Crystal & Symmetry & Case & Theory & Remark & Equilibrium activation energy Q for diffusion via Mo vacancies in the Mo-rich limit, measured from its lowest-energy site [eV] & Activation energy for Mo-vacancy-mediated diffusion at equilibrium under Al-rich conditions, referenced to the most stable site [eV] \\
\hline
Mo3Al & Pm-3n & silver impurity atoms dissolved, rich limits set by the pure elements or spontaneous vacancies, ignoring other compounds & optB86b-vdW on r2SCAN geometries & the same calculation in r2SCAN missed its lab check; this route is in doubt & 6.35 & 5.12 \\